Simulation summary

* MgGa2GeO6 [C2/c]: r²SCAN single-axis rms displacement u_rms (Mg, 298 K) 0.104 Å, single-axis rms displacement u_rms (Ga, 298 K) 0.074 Å, single-axis rms displacement u_rms (Ge, 298 K) 0.069 Å, single-axis rms displacement u_rms (O, 298 K) 0.086 Å
* antarcticite (CaCl2·6H2O): r2SCAN+rVV10 and r2SCAN (remark: signs depend on the cell's orientation) piezoelectric charge constant (d11) -1.2 pC/N, piezoelectric charge constant (d14) -2.4 pC/N